formula & case & theory & remark & O 1s core-level shift (CLS) from the mean O binding energy in the pristine film [eV] \\
\hline
a-In-Zn-O (cation ratio In:Zn = 1:3) & O atom (neighbours In at 2.11 Å (which has 5 O), In at 2.12 Å (6 O), In at 2.13 Å (3 O); 2.67 Å from the defect) at an O vacancy holding one H (charge -1; as H on metal; the missing O was bonded to 2 In and 2 Zn; nearest metals Zn at 2.1 Å, In at 2.2 Å, In at 2.3 Å, Zn at 2.8 Å and Zn at 3.0 Å) & r2SCAN ΔSCF & not checked against measurements; a learned potential made the glass; it may ionize in a larger cell; metals trap two of the electrons, and in HSE06 such forms are almost never as stable as charge +1; without the cell's charged background, about 0.2 eV higher per unit of positive charge & -0.28 \\
a-In-Zn-O (cation ratio In:Zn = 2:1) & O atom (of a hydroxyl; neighbours Zn at 1.91 Å (which has 4 O), In at 2.30 Å (6 O); H at 0.976 Å; 0.98 Å from the defect) at interstitial H (charge +1; as a hydroxyl; nearest metals Zn at 2.4 Å, In at 2.6 Å, In at 2.8 Å, In at 2.9 Å and In at 3.0 Å) & LAK ΔSCF on r2SCAN geometries & a learned potential made the glass; the structure isn't a minimum in HSE06; without the cell's charged background, about 0.2 eV higher per unit of positive charge & 1.46 \\